Simulation summary

According to HISS, the (11-20) surface of KMnVF6 in P312 (8.2 Å film) has a net magnetization of 0.78 μB/atom.

At the r2SCAN+SOC level, C4 Hf1 W2 Zr1 in C2/m shows a density of states within about 0.4 eV of the Fermi energy of 0.277 states/eV per atom.

At the PET-OMAD-S (machine-learned potential) level, a neutral Nb self-interstitial (Nb_i) in C2 Nb1 Ta1 Ti2 in P3m1 (48-atom cell, from the pure elements) shows a defect formation enthalpy ΔH_f of 3.74 eV.

At the BEEF-vdW level, neutral antisite Ca on the Mg sublattice (Ca_Mg) in Ca1 Mg2 Zn9 in C2/m (36-atom cell, from the pure elements) (remark: doubtful: it includes the strain energy of another functional's geometry) shows a defect formation enthalpy ΔH_f of -0.12 eV.

At the PET-OMat-S (machine-learned potential) level, Sc2PN in P4/mmm shows a Debye temperature Θ_D from the average sound velocity of 612.4 K.

According to LDA, Ca1 Ge1 Mg1 (001) in Pnma (12.4 Å film) has a workfunction of 2.55 eV.

At the PBEsol level, vanadium incorporated on the Ir sublattice in CaIrO3 (calcium iridate) in P6322 (1 in 6) shows a density of states within about 0.4 eV of the Fermi energy of 0.412 states/eV per atom.

At the r²SCAN level, a neutral Al-on-Ga antisite in GaAl5Sb6 in Pmm2 (48-atom cell, from the pure elements) shows a defect formation enthalpy ΔH_f of -0.09 eV.

At the HSE06 level, Hg incorporated on the Ga sublattice (Hg_Ga) (site 1 of 3) in Ga7 Te10 in R32 (1 in 14) (remark: doubtful: it includes the strain energy of another functional's geometry) shows a ΔE_sub of 1.12 eV.

At the r²SCAN level, W incorporated on the Sn sublattice (W_Sn) in orthorhombic Pd2Sn (1 in 8) shows a ΔE_sub of 3.01 eV.

According to PBEsol, the (100) surface of Ga4NPAs2 in I-42m (8.0 Å film) has a surface energy σ of 1.21 J/m².

At the PBEsol level, a neutral As vacancy (site 4 of 4) in Ga2Al3PAs4 in R3m (70-atom cell) shows a calculated maximum bandgap in the neighbourhood of the Fermi energy of 0.627 eV and a calculated HOMO-LUMO gap of 0.097 eV.

At the PET-MAD-S 1.6 (machine-learned potential) level, Bi substituting for Sn in YIn2SnSe4 in P2/m (1 in 4) shows a ΔE_sub of -0.03 eV.

At the HSE06 level, L12 ytterbium trialuminide (311) (7.6 Å film) shows a density of states within about 0.2 eV of the Fermi energy of 0.341 states/eV per atom.

According to HSE06+D3, an ultrathin sheet of Ga1 Hg1 I1 Te1 in P3m1 (3 layers) has an average nearest-neighbor distance of 2.667 Å, a z_max − z_min of the atomic positions of 23.88 Å and an avg. interlayer spacing of 9.190 Å.

At the PBEsol level, In7 Mg2 (0001) in P-31m (7.3 Å film) (remark: doubtful: the k-mesh, or the interpolation on it, may be too coarse) shows a density of states within about 0.2 eV of the Fermi energy of 0.513 states/eV per atom.

According to r²SCAN, Al3 Co3 Cu1 in R3m has a density of states within about 0.4 eV of the Fermi energy of 0.578 states/eV per atom, a spin polarization near E_F of -44.82 % and a maximum spin magnetic moment on a single atom of 1.936 μB.

At the PBEsol level, a neutral Ni vacancy (V_Ni) (site 2 of 2) in Ni2 O6 Sr1 Te1 in R3 (40-atom cell, from the pure elements) shows a defect formation enthalpy ΔH_f of 0.34 eV.

At the HSE06 level, Bi substituting for S (site 8 of 8) in Cd3HgS4 in P1 (1 in 16) shows a calculated HOMO-LUMO gap of 0.000 eV.

According to HSE06, P1 Pt1 S1 (110) in P213 (8.2 Å film) (remark: doubtful: it includes the strain energy of another functional's geometry) has a surface energy σ of 0.53 J/m².

According to LDA, Co incorporated on the Mo sublattice (Co_Mo) in Cr3Si-type Mo3Al (8.33% Co) has a density of states within about 0.4 eV of the Fermi energy of 0.609 states/eV per atom.

At the r2SCAN+SOC level, a neutral Mo vacancy (V_Mo) (next to 4 Al, 2 Cu and 8 Mo) in Al2 Cu1 Mo5 in P-4m2 (32-atom cell, from the pure elements) (remark: doubtful: it includes the strain energy of another functional's geometry) shows a defect formation enthalpy ΔH_f of 2.22 eV.

According to optB88-vdW, the (010) surface of SrZrO3 in C2/c (10.0 Å film) (remark: doubtful: it includes the strain energy of another functional's geometry) has a surface energy σ of 1.42 J/m².

According to N12-SX, the (11-20) surface plane of KN3 (potassium azide) in R-3m (10.3 Å film) has an E_vac − E_CBM of 1.00 eV.

According to r2SCAN+D3(BJ)-ATM, CaAuBi in Cmc21 (remark: doubtful: the average over energy may be far from the value at the Fermi level itself, and can even change the other way) has a density of states within about 0.4 eV of the Fermi energy of 0.177 states/eV per atom.

At the r²SCAN level, Au incorporated on the Zn sublattice (Au_Zn) in Ni1 P3 Sr2 Zn2 in P63/mmc (1 in 12) (remark: doubtful) shows a spin polarization near E_F of -22.51 % and a maximum spin magnetic moment on a single atom of 0.287 μB.

At the HSE06 level, Al1 Ga1 Nb2 O8 in Cm shows an enthalpy of mixing ΔH_mix from the C2/m end members GaNbO4 and AlNbO4 of 5.251 meV per atom.

According to r²SCAN, Ag substituting for Cu (site 2 of 2) in Cu3Zn in I4/mmm (1 in 24) has a ΔE_sub of 0.45 eV.

According to TM, Na substituting for Ge in α-PbO2-type GeO2 in Pbcn (1 in 16) has a total spin magnetic moment of the cell of 3 μB and a maximum spin magnetic moment on a single atom of 0.480 μB.

At the TM level, Hg incorporated on the Ga sublattice (Hg_Ga) (site 1 of 6) in Ga6 Se5 Te1 in P3m1 (1 in 18) shows a calculated maximum bandgap in the neighbourhood of the Fermi energy of 0.679 eV and a calculated HOMO-LUMO gap of 0.000 eV.

At the r²SCAN level, Br6 K2 V1 (111) in Fm-3m (17.6 Å film) shows a surface energy σ of 0.05 J/m².

At the PBEsol level, As1 Se3 Tl1 in P21 shows a shortest nearest-neighbor distance of 2.321 Å.